Compound & System & Method & Remark & Quadrupole coupling C_Q of ¹⁷O [MHz] & Field-gradient asymmetry η \\
\hline
amorphous InGaZnO$_{4}$ (a-InGaZnO$_{4}$) & O atom (bonded to 2 Ga and 2 Zn; 2.75 Å from the defect) at interstitial H (charge +1; as a hydroxyl; nearest metals Zn at 2.3 Å, Zn at 2.3 Å, Zn at 2.5 Å, In at 2.6 Å and Ga at 2.9 Å) & r²SCAN & such values missed their lab check; a learned potential made the glass & 2.74 & 0.49 \\